Calculated properties

HfSiO4 in I41/amd, P on Si's site, charge 0, spin 1/2, about C2 symmetry, nucleus: Hf with 8 O at 2.11 to 2.28 Å, 3.72 Å from the atom with the most spin, mean of 2 alike / DD-PBE0 on HSE06 geometries (remark: this charge is never the stable one; the isotropic part lacks core polarization) / A$_{iso}$(¹⁷⁷Hf): 5.10 MHz / axial hyperfine constant b of hafnium-177 with A∥ = a + 2b: 0.32 MHz
monoclinic hafnium oxide in P2$_1$/c, Ni at an interstitial site, charge +1, spin 1/2, about Ci symmetry, nucleus: Hf with 7 O at 2.03 to 2.28 Å, 4.72 Å from the atom with the most spin, mean of 2 alike / DD-PBE0 on HSE06 geometries (remark: hardly checked against measurements for such a metal; the isotropic part lacks core polarization) / A$_{iso}$(¹⁷⁷Hf): -1.14 MHz / axial hyperfine constant b of hafnium-177 with A∥ = a + 2b: -0.01 MHz
HZO (HfZrO$_4$) in Pc, La atom occupying a Zr lattice site, polar orthorhombic phase, Hf and Zr in alternate (001) planes, charge +2, spin 3/2, about C1 symmetry, nucleus: Hf with 7 O at 2.02 to 2.32 Å, 5.11 Å from the atom with the most spin / DD-PBE0 on HSE06 geometries (remark: a lower, rearranged state exists; the ground state is unsure; the defect's images may have set the spin's place; the isotropic part lacks core polarization) / A$_{iso}$(¹⁷⁷Hf): -8.14 MHz / axial hyperfine constant b of hafnium-177 with A∥ = a + 2b: -0.34 MHz